| compound | space group | functional | cell volume per atom [Å^3/atom] |
|---|---|---|---|
| Li4Zn2GaAl | P-4m2 | r²SCAN | 14.5 |
| CoBO3 | Ama2 | r²SCAN | 8.6 |